Simulation summary

When interstitial O near the interface of GeO2 on Ge(001) (1.2 Å into the Ge from interface 1, bonded to 2 Ge at charge 0, bonded to 2 Ge at charge -2) is calculated with HSE06 hybrid DFT (remark: one site in one model; one charge is only metastable; the defect moves or rebonds away from this site; not converged with the cell's size; this method missed its lab check), the transition level above valence band of Ge (0/-2) is 0.86 eV, the transition level below conduction band of Ge (0/-2) is -0.20 eV, the transition level above valence band of amorphous GeO2 (0/-2) is 4.36 eV and the transition level below conduction band of amorphous GeO2 (0/-2) is 0.83 eV.